{"compound": "Ca2Zn17", "space_group": "#166", "method": "r2SCAN", "average vacancy-set energy [eV]": 0.83}